crystal, symmetry, functional, mean atomic volume [Å³ per atom]
La3Al2O7, "I4/mmm, tetragonal", r2SCAN, 12.0
Pd2ZnSi, "P21, monoclinic", r2SCAN, 14.0
La2Pd3Al2, "Cmcm, orthorhombic", r2SCAN, 21.4
SmBN2, "R-3c, rhombohedral", r2SCAN, 11.8
ScCu4Ag, "F-43m, cubic", r2SCAN, 13.9
B2 DyAl, -, r2SCAN, 23.0
Au2Al2Te3Se, "C2, monoclinic", r²SCAN+rVV10, 28.1
Y24Al7WO48, "P1, triclinic", r2SCAN, 13.2
Gd3YO6, "Ia-3, cubic", r2SCAN, 15.5
HfZr7O8Se8, "R3, rhombohedral", r²SCANh, 16.5
YInSe2, "R-3m, rhombohedral", r²SCAN+rVV10, 28.0
LaPd3Se4, "Pm-3n, cubic", r²SCAN+rVV10, 21.9